Co (P63/mmc, No. 194), step along [-12-10] on the (10-10) surface, vicinal surface: (40-41), unreconstructed, step height: one layer, terrace width: 15.8 Å, terrace termination: short d12, edge termination: 2nd lowest PBEsol energy, min. CN: 6 (Co)
functional: PBEsol
remark: such dipoles came out smaller than the few measured ones
step dipole per period along the edge (positive values lower the work function): 0.231 D

TiN (Fm-3m, No. 225), A step (close-packed, with a square microfacet) on the Ti-ended (111) surface, unreconstructed single-layer step, vicinal (113) surface, terrace width 4.3 Å, most stable edge termination in PBEsol at mid-range chemical potentials, lowest-coordinated atom 3-fold N, excess of 1.3 N atoms per period relative to bulk plus terraces
functional: LDA on rescaled PBEsol geometries
remark: such dipoles came out smaller than the few measured ones
step dipole per period along the edge (positive values lower the work function): 0.012 D